Computed values

When the (001) surface of ZrIn2 [I41/amd] (slab: large) is calculated with DFT-r2SCAN, the DFT-r2SCAN adsorption energy of atomic hydrogen is 0.05 eV, the DFT-r2SCAN adsorption energy of atomic nitrogen is -1.02 eV and the r2SCAN adsorption energy of H relative to that of N is 1.07 eV.

We ran DFT-r2SCAN on the (001) surface of Hf3Zr3Os4Hg3 [I4mm] (slab: large) and found that its DFT-r2SCAN adsorption energy of atomic hydrogen is 0.46 eV.